DFT results

Formula & Symmetry & Case & Theory & Remark & Result \\
\hline
Pt2Ni3 & C2/m & (001) surface, 12.6 Å film & PBE & - & surface energy 2.08 J/m^2 \\
tetragonal Sn$_{3}$Ge$_{2}$ & #127 & (100) slab, 12.0 Å film & WC & - & DOS near E$_{F}$ (about ±0.2 eV) 0.452 states/eV per atom \\
cubic Sn$_{3}$SiGe$_{4}$ & #215 & antimony dopant on a tin site (SbSn), 1 in 12 & PBE & doubtful: it includes the strain energy of another functional's geometry & substitutional energy 0.50 eV \\
InGaAl2N4 & P-42m & - & HSE06@PBE & - & calculated widest DOS gap near the Fermi level E$_{F}$ 3.095 eV; calculated energy separation between the highest filled and lowest empty states 3.095 eV \\